According to GGA-PBE, cubic ScInCs2Br6 (Fm-3m) has a mean atomic volume of 38.4 Å³/atom. At the GGA-PBE level, Mn3B3C (P63/mmc) shows a max. atomic spin moment ms of 1.880 μB.